Calculated properties

Hf2Zr2VSe10 [C2/m, monoclinic], isolated sheet, 1 ML by SOGGA => electron work function 5.48 eV
MgYPdAu, (110) thin film, about 12 Å thick, with silver in place of the outermost gold by vdW-DF3-opt2 => electron work function 3.63 eV
iron diboride (FeB2), (10-10) thin film, ca. 10 Å thick by r2SCAN+SOC (remark: doubtful) => electron work function 4.29 eV
FePtPdNi(100) surface [I-4m2, tetragonal], 7.6-Å-thick slab by BEEF-vdW => electron work function 5.06 eV
AgTeI(010) surface [C2/m, monoclinic], 8.4-Å-thick slab by LDA => electron work function 5.38 eV
Nb2Ru6B(111) surface [Fm-3m, cubic], 18.2-Å-thick slab by PBEsol => electron work function 5.12 eV
RhPd5(010) surface [Cmmm, orthorhombic], 17.4-Å-thick slab by r2SCAN+D3(BJ)-ATM => electron work function 4.99 eV
PdPb2, (100) film, about 14 Å thick, with In for the outermost Pb by LDA => electron work function 4.21 eV